First-principles data

formula; space group; case; method; surface energy [J m-2]
Sn2TiO6; P4_2/mnm; (110)-oriented surface; r²SCAN; 1.04
MnCoGa; P-3m1; (0001) surface; r²SCAN; 1.52
Mo2WO6; P2_1/c; (21-1)-oriented surface; r²SCAN; 1.90
Zn2CaF6; P-31m; (11-20)-oriented surface; r²SCAN; 0.66